Calculations on the (010) surface of CaAg in Cmcm (17.1 Å film) with DFT-LDA (remark: doubtful) yield a DOS near EF (about ±0.2 eV) of 0.640 states/eV per atom.
With r2SCAN meta-GGA, we obtain for a sheet of As in Cmce (2 layers) an ionization potential of 4.27 eV.
Calculations on the epsilon-SnCu₃(100) surface in Pmmn, orthorhombic (6.4 Å slab) with r2SCAN meta-GGA yield a mean nearest-neighbor separation of 2.606 Å, a distance between the top and bottom atomic planes of the slab of 4.785 Å and a shortest interatomic distance of 2.529 Å.
With SCAN, we obtain for the HgCd₂SeTe₂(112̄0) surface in P3m1, trigonal (9.0 Å slab) an ionization potential of 5.47 eV.